In the lab, BaNbO3 (Pm-3m) shows a = 4.093 Å (perovskite, second of two samples, powder diffraction). At the r2SCAN level, cubic BaNbO3 shows an a-axis length of 4.099 Å, a ρ of 6.708 g/cm³, an average nearest-neighbor distance of 2.219 Å and an average distance from Nb to its 6 nearest neighbors of 2.049 Å.
According to r²SCAN+rVV10, W2SeS2Te (Cm) (+0.5% uniaxial strain along [001]) has an a-axis length of 27.16 Å, a b of 3.283 Å, a cell parameter along the c axis of 5.693 Å, a ρ of 8.502 g/cm³, an average nearest-neighbor distance of 2.480 Å and a shortest W–X distance (X in the first shell) of 2.391 Å.